Calculated properties

When Al$_{2}$PSb (space group P$\bar{4}$m2, #115) is calculated with PBEsol, the volume is 24.6 Å³/atom. When CaNiRuGe2 (space group I-4m2) is calculated with PBEsol, the volume is 16.8 Å³/atom.